Calculated properties

Task: estimate the TASK on r²SCAN geometries result for InGaZnO4 (R3m) with Ge on 25% of the Zn sites (3.1×10²¹ cm⁻³) (crystal with Ga and Zn in separate layers, periodic array of neutral dopants, at the undoped r2SCAN lattice, site symmetry m, no spin-orbit coupling) (remark: not checked against measurements; the host is distorted throughout the cell; the valence band edge is ill-defined).
Answer: calculated mean energy of the in-gap impurity band above the valence band maximum 1.62 eV, calculated E_min − E_VBM for the impurity band in the gap 1.07 eV, calculated E_top − E_VBM for the impurity band in the gap 1.80 eV, electron filling of the in-gap dopant band 100 %, fraction of the in-gap impurity band localized on Ge 32 % and percentage of the dopant-induced band in the gap residing on the atoms next to germanium 51 %

Q: What does RPBE//r²SCAN+rVV10 give for the etch step (*NH)SiF(CH3)2 + HCl(g) → *NH2 + SiClF(CH3)2(g) (HCl breaking the last Si-N back bond) on single-silanol-terminated (101) surface of α-cristobalite SiO2 with a hydroxyl density of 4.9 nm⁻² (1.63 nm² cell) (remark: not checked against measurements)?
A: The ΔE_rxn with reactants and products at infinite separation is -0.48 eV, the ΔE_rxn from isolated reactants to adsorbed products (before desorption) is -0.37 eV and the energy required to desorb the volatile reaction product is -0.11 eV.

Q: What does a mean-field microkinetic model on rev-vdW-DF2 (worse than guessing on published processes) give for Ru(10-11) substrate under thermal ALD of Ru (Ru(Me-amd)2(CO)2 dose, then O3, then H2) (doses: 10 Pa for 2 s then 100 Pa for 10 s then 100 Pa for 10 s, with 5 s purges, Me-amd: N,N'-dimethylacetamidinate) (remark: this model missed its lab check; the precursor already loosens a ligand as it lands; the model has no sink for the precursor's carbon, so any that stays limits growth; saturation is unsure, as dense layers rebuild the surface; self-limited growth, with solid C favoured)?
A: The net Ru growth per cycle at 100 °C is 0.21 atoms/nm².

Q: What does PBEsol ΔSCF on r²SCAN+rVV10 geometries give for a Cl atom (in ClSi; bonded to Si) of reacted Si2Cl6 (split into Cl3Si (on Pd), 2 × Cl (on Pd) and ClSi (on Pd)) on adsorbate-free Pd(111) (coverage 0.95 per nm²) (remark: not checked against measurements; other products may be lower)?
A: The ΔBE(Cl 2p3/2) vs. Cl bonded to Si in Si2Cl6(g) (adsorbate-free surface work function Φ added) is -1.95 eV.

Task: estimate the r²SCAN ΔSCF on r²SCAN+rVV10 geometries result for a Cl atom (bonded to Si of the surface) of reacted MoO2Cl2 (split into ClMoO2 (on Si) and Cl (on Si)) on clean Si(111)-(2×2) adatom–rest-atom surface (coverage 0.65 per nm²) (remark: not checked against measurements; the real surface's full reconstruction is left out; other products may be lower; less sure, as electrons probably drifted into a level that the hole pulls down).
Answer: Cl 2p3/2 BE shift (reference: Cl attached to Mo in MoO2Cl2 vapor) -2.68 eV and electronic relaxation part of the chlorine 2p3/2 XPS shift, referenced to Cl attached to Mo in MoO2Cl2 vapour -1.81 eV

Q: What does rev-vdW-DF2 give for an ordered monolayer of the phosphonic acid C4H11O3P (R-PO(OH)2 → RPO3* + H2, R = butyl) on bare Ta(110) substrate (5.21 molecules per nm², 2 per cell) (remark: this kind of calculation missed its lab check; such tilts were far too large)?
A: The avg. tail tilt vs. surface normal is 39.5 degrees.

Task: estimate the r2SCAN meta-GGA result for an O atom (bonded to 1 In, 2 Ga and 1 Zn; 3.22 Å from the defect) at interstitial H (charge -1; as H on metal; nearest metals Ga at 1.6 Å, Ga at 2.7 Å, Ga at 2.9 Å, Zn at 3.2 Å and Zn at 3.4 Å) in amorphous In-Ga-Zn oxide (In:Ga:Zn = 1:2:1) (remark: not checked against measurements; a learned potential made the glass; usually not the lowest form at this charge; without the cell's charged background, about 0.2 eV higher per unit of positive charge; with the core hole its sign may differ).
Answer: initial-state O 1s core-level binding energy shift relative to the O average in the defect-free film 0.60 eV and defect-induced initial-state shift in the O 1s binding energy of the same atom 0.02 eV

Q: What does r²SCAN ΔSCF on r²SCAN+rVV10 geometries give for a surface O atom (bonded to H and 2 Zn; 0.2 Å above the adsorbate-free surface's top heavy atom; one of 2 alike) beside the adsorbed product of the step O-H* + AlMe2(OiPr) → O-AlMe(OiPr)* + CH4 on hydroxylated (0001) surface of wurtzite ZnO with 5.6 bridging OH groups per nm² (coverage 0.92 per nm²) (remark: its lab check passed, but had no case like this; the slab has an unscreened polarization field; the slab's own field lowers the top's lines by roughly 0.2 eV against the substrate's; the product may have lower forms)?
A: The O 1s BE (vs. E_vac of the adsorbate-free surface, one-point calibration to experiment) is 534.24 eV, the O 1s relative binding energy (substrate line set to zero) is 0.96 eV and the ΔBE_initial(O 1s) vs. substrate peak is -0.05 eV.

Task: estimate the CCSD(T)//ωB97X-D3(BJ) result for the gas-phase dissociative electron attachment e⁻ + SiMe3(NEtMe) → SiMe2(NEtMe) + CH3⁻ (remark: not checked against measurements).
Answer: reaction threshold energy from thermochemistry at 0 K 3.80 eV

Task: estimate the r2SCAN meta-GGA result for a •C≡Si3 center with H added close to the SiO2/4H-SiC{0001} interface of model 2 (0.9 Å into the 4H-SiC from interface 2, the C face, (000-1), of 4H-SiC against SiO2) (remark: one site in one model; this method missed its lab check).
Answer: relaxed C-H bond length, charge 0 1.095 angstrom, C-H stretch harmonic vibrational frequency in the 0 charge state 3058 cm-1, anharmonic C–H stretching frequency, charge state 0 2944 cm-1, harmonic ν̃(C–D) for defect charge 0 2246 cm-1 and anharmonic C–D stretching-mode wavenumber (q = 0) 2183 cm-1

Q: What does HSE06 hybrid DFT give for Si_Hf-Si_Hf in monoclinic HfO2 (P2_1/c) (in its lowest form at each charge) (remark: not checked against measurements)?
A: The (0/2-) CTL above the VBM is 4.83 eV, the dε(0/-2)/dP, referenced to the VBM is 25 meV/GPa and the rate of change with pressure of EC − ET for the (0/-2) level is -25 meV/GPa.

Task: estimate the RPBE//r²SCAN+rVV10 result for the removal of one surface atom as ZrH(g) on initially bare ZrN(100), after adsorbing 1.2 H per nm² (0.84 nm² cell) (remark: not checked against measurements; an upper bound).
Answer: removal energy at the easiest site found, with any ligands taken from the surface 7.74 eV

Q: What does RPBE on r²SCAN geometries give for Zr diffusion via vacancies in intermetallic RhAl (Pm-3m) (on Rh's site, paired with a vacancy of Rh) (remark: the same calculation in r2SCAN missed its lab check; may not be converged with the cell's size; an upper bound)?
A: The diffusion activation energy at constant vacancy concentration is 3.12 eV.

Task: estimate the rev-vdW-DF2 result for the dissociation SiH2I2* → SiHI2* + H* on the mixed Ni/Si-terminated NiSi(111) surface precovered with 1.9 dmap per nm² (1.54 nm² cell, dmap: 1-dimethylamino-2-propoxide) (remark: not checked against measurements; the layer rearranges into a lower form than its reference; the layer has a lower arrangement that the search missed).
Answer: energy change of the surface reaction, each species adsorbed on its own -1.15 eV

Task: estimate the r2SCAN meta-GGA result for substitutional vanadium on the Al site in ordered Sc0.125Al0.875N (Cm) (an ordered alloy, on the 2a site with 4 N neighbours at a mean 1.91 Å).
Answer: m_loc(V), q = 0, PAW-sphere projection 1.79 μB, m_loc(V), q = -1, PAW-sphere projection 2.29 μB and m_loc(V), q = -2, PAW-sphere projection 2.58 μB

Task: estimate the r2SCAN meta-GGA result for substitutional indium on an tantalum site in a-Ta50C25N25 (mean over sites) (remark: not checked against measurements; a learned potential made the glass; only 1 site gave a value; sites were chosen for an easy hop of the host's atom).
Answer: impurity–vacancy binding energy with a neighboring V_Ta (positive values mean attraction) 0.66 eV, migration barrier into a neighboring Ta vacancy 0.17 eV and difference in vacancy-mediated diffusion activation energy from Ta self-diffusion, taken as barrier difference less vacancy binding energy -2.24 eV

Q: What does PBEsol on HSE06 geometries give for Mn on Si's site in zinc-blende SiGe (F-43m) (an ordered alloy, charge -1, spin 2, about Cs symmetry, nucleus: Si with 4 Ge at 2.36 to 2.41 Å, 3.99 Å from the atom with the most spin, mean of 2 alike) (remark: may be spin-contaminated)?
A: The Voronoi atomic spin population ρ is 0.020 electrons.

Task: estimate the HISS result for O_i point defect near the interface of a-HfO2 on a-In2O3 (1.1 Å into the amorphous In2O3 from interface 2, bonded to 2 In + 1 O at charge +2, bonded to 1 Hf + 3 In at charge -2, Fermi level at the VBM of amorphous In2O3, against O2 molecules) (remark: one site in one model; includes a wider rearrangement of the stack; the defect moves or rebonds away from this site; not converged with the cell's size; not checked against measurements).
Answer: E^f (q = 0) 0.18 eV and E^f (q = -1) 3.27 eV

Task: estimate the PBEsol on rescaled r²SCAN geometries result for a free-standing 0.98 nm diameter [2-1-10] nanowire of intermetallic Pd2Al3 (P-3m1) (20 atoms per repeat, as Al12Pd8, 300 K, current along the wire) (remark: not checked against measurements).
Answer: ballistic Landauer conductance at μ − EF = -0.2 eV 8.41 G₀, ballistic Landauer conductance at μ − EF = -0.1 eV 8.33 G₀, ballistic Landauer conductance at μ − EF = +0.1 eV 8.26 G₀ and ballistic Landauer conductance at μ − EF = +0.2 eV 7.74 G₀

Q: What does PBEsol on r²SCAN geometries give for an additional tin atom in the amorphous TaB2 matrix (relaxed from the largest voids, mean over sites) (remark: not checked against measurements; a learned potential made the glass)?
A: The E_sol (ref. bulk Sn) is 3.52 eV.

Q: What does RPBE//rev-vdW-DF2 give for bond scission in RhH(PF3)4* to give RhH(PF3)3* and PF3* on Rh(111) with a pre-existing NH adlayer of density 5.7 nm⁻² (1.57 nm² cell) (remark: an adsorbed state may be short-lived; the reactant is unbound in this method, so this means little)?
A: The forward activation barrier from the adsorbed reactant is 0.15 eV.

Task: estimate the r2SCAN meta-GGA result for dissolved Ge in ZrSi2 (zirconium silicide) (Cmcm) (rich limits set by the pure elements or spontaneous vacancies, ignoring other compounds) (remark: this method missed its lab check).
Answer: equilibrium activation energy for diffusion by the Si vacancy mechanism, relative to its most stable site (Zr-rich limit) 1.25 eV and equilibrium activation energy Q for diffusion via Si vacancies in the Si-rich limit, measured from its lowest-energy site 2.04 eV

Task: estimate the rev-vdW-DF2 result for breakdown of C2H5 already adsorbed on Al/Ru-terminated RuAl(110) into CH3* and CH2* (remark: not checked against measurements).
Answer: energy change of the surface reaction, each species adsorbed on its own 0.11 eV

Task: estimate the HSE06 on r²SCAN geometries result for an O atom (bonded to 4 In; 3.49 Å from the defect) at an O vacancy (charge +2; the missing O was bonded to 2 In and 1 Ga; nearest metals Ga at 2.2 Å, In at 2.5 Å, Ga at 2.5 Å, In at 2.9 Å and In at 3.5 Å) in amorphous In-Ga oxide (In:Ga = 1:2) (remark: such values missed their lab check; a learned potential made the glass).
Answer: ¹⁷O quadrupolar coupling constant C_Q -2.56 MHz

Q: What does r²SCAN ΔSCF on r²SCAN+rVV10 geometries give for a Si atom (in a molecule with no bond to the surface; bonded to 3 Cl and Si; one of 2 alike) of intact adsorbed Si2Cl6 on adsorbate-free Ir(111) (coverage 0.98 per nm²) (remark: its lab check passed, but had no case like this; at best metastable, as a reacted form is lower; a charge-transfer final state, so the main line may lie higher)?
A: The Si 2p3/2 core-level binding energy (CLBE, Fermi-level reference, aligned to one measured peak) is 102.67 eV.

Task: estimate the PBEsol ΔSCF on r²SCAN+rVV10 geometries result for a C atom (bonded to 3 H and C) of intact adsorbed EtOH on chlorinated rutile TiO2(110), with 2.6 terminal Cl and 2.6 bridging Cl per nm² (coverage 0.87 per nm²) (remark: not checked against measurements).
Answer: ΔEB(C 1s) vs. CH3CH2OH(g) (C atom bonded to 3 H atoms and to C) -0.04 eV

Q: What does HSE06 hybrid DFT give for Fe_i in polar orthorhombic ZrO2 (remark: a lower state may be missing; less sure for a partly filled d or f shell; the host's gap may be too narrow; this method missed its lab check)?
A: The (4+/3+) CTL above the VBM is 1.05 eV, the (4+/3+) CTL below the CBM is 4.48 eV, the (3+/2+) CTL above the VBM is 2.07 eV, the (3+/2+) CTL below the CBM is 3.46 eV, the (2+/1+) CTL above the VBM is 3.05 eV and the (2+/1+) CTL below the CBM is 2.48 eV.

Task: estimate the r²SCAN with HSE06 band edges result for K_B in cubic BAs (F-43m) (remark: not converged with the cell's size).
Answer: (0/1-) CTL above the VBM 0.97 eV, (0/1-) CTL below the CBM 0.85 eV, (1-/2-) CTL above the VBM 1.51 eV and (1-/2-) CTL below the CBM 0.32 eV

Q: What does RPBE on rescaled r²SCAN geometries give for O trapped at a vacancy of V in V2AlC (vanadium aluminum carbide) (P6_3/mmc) (O next to 3 Al and 1 V, including the vacancy's formation, O taken from O2 gas, removed V referred to the pure element) (remark: not checked against measurements)?
A: The dissolution energy neglecting zero-point vibrations is 0.44 eV and the energy of dissolution (r2SCAN ZPVE included) is 0.49 eV.

Task: estimate the rev-vdW-DF2 result for In adatom defect on a suspended 1T-ZrSe2 monolayer (remark: depends on the cell's size; not checked against measurements).
Answer: neutral defect formation energy relative to bulk In -0.08 eV

Task: estimate the PBEsol (partly with r²SCAN force constants) + T-matrix and Boltzmann transport result for Mo_Al in AlN (aluminum nitride) (charge -1, 4 unpaired electrons, no free-carrier scattering, 1e20 defects/cm³, 300 K, relaxation-time approximation) (remark: the same calculation in r2SCAN missed its lab check on dopants that give free carriers; the defect's scattering is probably a little low; leaves out scattering by the defect's spin or reorientation; rough, as an atom is too loosely held to be harmonic; rough, as its distortion may be an artifact of one k-point).
Answer: vibrational frequency below which modes carry 50% of the phonon heat flux 6.4 THz and mean free path below which phonons carry 50% of the heat 50 nm

Q: What does DD-PBE0 on HSE06 geometries give for As_Ga-Ga_As in GaAs (gallium arsenide) (charge +1, spin 1/2, about Cs symmetry, nucleus: Ga with 1 Ga at 2.39 Å and 3 As at 2.45 to 2.47 Å, 2.39 Å from the atom with the most spin) (remark: probably depends on the cell's size; sensitive to the k-mesh)?
A: The Voronoi atomic spin population ρ is 0.002 electrons.